Calculated properties

Y6Zn5Al (Cmmm); r2SCAN; electronic density of states near the Fermi level (within about 0.4 eV) 0.728 states/eV per atom
AgAlO2 (Pna21), Ru substituting for Ag, 1 in 8; HSE06; calculated energy of the lowest unoccupied state relative to the highest occupied state 0.164 eV; max. atomic spin moment ms 2.554 μ_B
Mn2Fe4CoNi4Pd (Pmm2); HSE03; calculated Eg 0.00 eV
HfZrS2Se2 (C2/m), two-dimensional structure, 2 ML; rVV10 (remark: doubtful: the result may have an error that comes from the set-up or the analysis); CBM effective mass 0.62 m0